Computed values

rhombohedral TaLiO3 (No. 161), structure type LiNbO3, compressive load ∥ [10-10], other σij = 0 / r²SCAN / distance between the Li-O neighbours that the load stretches most (at 0% compressive strain) 2.034 Å / distance between the Li-O neighbours that the load stretches most (at 0.8% compressive strain) 2.033 Å / distance between the Li-O neighbours that the load stretches most (at 2% compressive strain) 2.029 Å / distance between the Li-O neighbours that the load stretches most (at 4% compressive strain) 2.024 Å / distance between the Li-O neighbours that the load stretches most (at 6% compressive strain) 2.023 Å / distance between the Li-O neighbours that the load stretches most (at 8% compressive strain) 2.025 Å
LiNbO3 (R3c), LiNbO3-type structure, in tension along [2-1-10], other stresses relaxed / r²SCAN / distance between the Li-O neighbours that the load stretches most (at 8.1% tensile strain) 2.411 Å / distance between the Li-O neighbours that the load stretches most (at 8.7% tensile strain) 2.500 Å / distance between the Li-O neighbours that the load stretches most (at 10% tensile strain) 2.674 Å / distance between the Li-O neighbours that the load stretches most (at 12.5% tensile strain) 2.940 Å